Calculated properties

tetragonal Nb-Fe-Pd-Sn compound Nb<sub>2</sub>FePdSn<sub>2</sub> (space group I-42d, #122) / r2SCAN / conduction-band density-of-states effective mass 1.7 m_e / N<sub>c</sub> at 300 K 5.6e+19 cm^-3 / energy separation between the two lowest conduction bands 0.00 eV / hole effective mass m<sub>h</sub>* 1.6 m_e / m*<sub>DOS</sub>,h 5.8 m_e / hole effective density of states (Nv) at 300 K 3.5e+20 cm^-3